Computed values

BEEF-vdW on rev-vdW-DF2 geometries run on clean Cu(111), ordered monolayer of the thiol C6H6S (R-SH → RS* + ½ H2, R = phenyl), Γ = 3.64 molecules nm⁻², 1/cell (remark: not checked against measurements) finished: WF of the uncoated surface = 4.98 eV